Computed values

| Compound | Space group | Theory | Remark | Excess enthalpy over a mechanical mixture of P2/m Li₂LaScTe₄ and P2/m Na₂LaScTe₄ [meV atom⁻¹] |
|---|---|---|---|---|
| NaLiLaScTe4 | P2/m | r2SCAN+rVV10 | doubtful: it includes the strain energy of another functional's geometry | -9.557 |